According to r2SCAN+rVV10, CdBe3Te4 in P-43m has a shear modulus of 29 GPa and a Young's modulus of 74 GPa.
According to r2SCAN, Ru3Pb3O10 in Imm2 has a shear modulus of 86 GPa and a Young's modulus of 215 GPa.
According to r2SCAN, Li3SiS in R-3m has a shear modulus of 35 GPa and a Young's modulus of 84 GPa.
According to LDA, Al7Pd16Ta6 in Fm-3m has a shear modulus of 74 GPa and a Young's modulus of 197 GPa.